formula	space group	theory	remark	volume [Å³ per atom]
Y6Al2CrN3	C2/m, no. 12	r²SCAN	not the ground state	20.2